First-principles data

Task: estimate the PBEsol result for the B32 LiCd (1 1 1) surface (7.6 Å thick layer).
Answer: work function φ 4.1 eV

Q: What does PBE give for the BiVN₂F₂ (0 1 0) surface (#65) (3.8 Å thick layer)?
A: The work function φ is 5.2 eV.

Q: What does r2SCAN give for the CoNiGeSi (1 1 0) surface (#25) (6.7 Å thick layer)?
A: The work function φ is 4.7 eV.

Q: What does PW91 give for an atomically thin sheet of In₂GaSe₄ (remark: doubtful)?
A: The work function φ is 4.0 eV.

Q: What does PBEsol give for the (11-20) surface of AuAg (P-6m2) (5.7 Å film)?
A: The work function φ is 4.7 eV.

Task: estimate the PBE result for the (11-20) surface of MnNiSeTe (P3m1) (5.8 Å film).
Answer: work function φ 4.9 eV

Q: What does WC give for neutral titanium on the magnesium site (TiMg) in a sheet of MgTiO₃ (magnesium metatitanate) (30-atom supercell) (remark: doubtful)?
A: The work function φ is 2.5 eV.

Task: estimate the HSE06 result for the NiCu₂ (1 1 0) surface (#225) (11.3 Å thick layer).
Answer: work function φ 4.8 eV

Q: What does r2SCAN+D4 give for the (11-20) surface plane of SbAs (antimony arsenide) (#160) (18.3 Å thick layer)?
A: The work function φ is 4.7 eV.

Q: What does r2SCAN give for the NiCuAl₂ (1 1 0) surface (#123) (4.1 Å thick layer)?
A: The work function φ is 4.8 eV.

Q: What does PBE+D3(BJ) give for a sheet of NbWSe4 (Cm) (3 layers)?
A: The work function φ is 5.4 eV.

Q: What does LDA give for the ordered Ta₀.₅Nb₀.₅W (0 0 1) surface (#15) (6.9 Å thick layer)?
A: The work function φ is 4.6 eV.